amorphous 2:3:1 indium-gallium-zinc oxide, O atom (neighbours Ga at 1.81 Å (which has 4 O), In at 2.11 Å (6 O), In at 2.15 Å (5 O)), defect-free, quenched sample 8 by LAK ΔSCF on r2SCAN geometries (remark: not checked against measurements; a learned potential made the glass) → core-level O 1s binding-energy shift (relative to its element's mean in the defect-free film) 0.13 eV
hydroxylated m-HfO2(-111) termination (per nm²: 2.3 terminal OH, 2.3 μ-OH, 2.3 H2O), O atom (bonded to H and C; donating an H bond to O) of intact adsorbed HCOOH, coverage 0.76 per nm² by PBEsol ΔSCF on r2SCAN+rVV10 geometries (remark: not checked against measurements; at best metastable, as a reacted form is lower) → core-level O 1s binding-energy shift (relative to O bonded to H and C in gaseous HCOOH) -2.61 eV
α-cristobalite SiO2(101) with 4.9 single silanols per nm², O atom (in C5H5O3Ru; bonded to O and C; one of 2 alike) of the adsorbed product of the step O-Ru(C5H5)* + O3 → O-Ru(C5H5O3)* (earlier: RuCp2 binds at O-H and loses Cp as CpH), coverage 0.61 per nm² by PBEsol ΔSCF on r2SCAN+rVV10 geometries (remark: not checked against measurements; the product may have lower forms) → core-level O 1s binding-energy shift (relative to O bonded to O in gaseous O3) -2.65 eV
non-crystalline In-Ga oxide of metal composition In:Ga = 1:2, O atom (neighbours Ga at 1.86 Å (which has 4 O), In at 2.09 Å (5 O), Ga at 2.12 Å (5 O), In at 2.26 Å (6 O)), defect-free, quenched sample 4 by LAK ΔSCF on r2SCAN geometries (remark: not checked against measurements; a learned potential made the glass) → core-level O 1s binding-energy shift (relative to its element's mean in the defect-free film) -0.18 eV
non-crystalline Ga-Zn oxide of metal composition Ga:Zn = 1:1, O atom (neighbours Ga at 1.89 Å (which has 4 O), Ga at 1.97 Å (4 O), Zn at 1.97 Å (4 O), Zn at 2.29 Å (4 O); 2.53 Å from the defect) at an O vacancy holding one H (charge +1; as H on metal; the missing O was bonded to 1 Ga and 3 Zn; nearest metals Zn at 1.7 Å, Zn at 2.0 Å, Ga at 2.1 Å, Zn at 2.9 Å and Ga at 3.4 Å) by r2SCAN ΔSCF (remark: not checked against measurements; a learned potential made the glass; without the cell's charged background, about 0.2 eV higher per unit of positive charge) → core-level O 1s binding-energy shift (relative to its element's mean in the defect-free film) -0.07 eV
hydroxylated hexagonal La2O3(0001), with 10.0 OH per nm², surface O atom (bonded to 4 La; 3.4 Å below the adsorbate-free surface's top heavy atom) beside reacted ClF3 (split into ClF2 (on La) and F (on La)), coverage 0.83 per nm² by HSE06 ΔSCF on r2SCAN+rVV10 geometries (remark: its lab check passed, but had no case like this; one of several forms of this termination; the surface is metastable, as it has a lower form; the substrate's O line converged slowly; other products may be lower; a little less sure, as it converged slowly) → core-level O 1s binding-energy shift (relative to the substrate's own line) -0.31 eV
amorphous Ga-Zn oxide (Ga:Zn = 2:1), O atom (neighbours Ga at 1.91 Å (which has 4 O), Zn at 1.96 Å (4 O), Zn at 1.99 Å (4 O), Ga at 2.06 Å (4 O); 2.86 Å from the defect) at interstitial H (charge -1; as H on metal; nearest metals Ga at 1.6 Å, Zn at 2.1 Å, Ga at 2.3 Å, Ga at 2.9 Å and Ga at 3.1 Å) by LAK ΔSCF on r2SCAN geometries (remark: not checked against measurements; a learned potential made the glass; usually not the lowest form at this charge; includes a lasting rearrangement of the glass; without the cell's charged background, about 0.2 eV higher per unit of positive charge) → core-level O 1s binding-energy shift (relative to its element's mean in the defect-free film) -0.11 eV
non-crystalline Ga-Zn oxide of metal composition Ga:Zn = 1:5, O atom (neighbours Zn at 1.98 Å (which has 4 O), Zn at 2.00 Å (4 O), Zn at 2.03 Å (4 O), Zn at 2.04 Å (4 O)), defect-free, quenched sample 4 by LAK ΔSCF on r2SCAN geometries (remark: not checked against measurements; a learned potential made the glass) → core-level O 1s binding-energy shift (relative to its element's mean in the defect-free film) 0.17 eV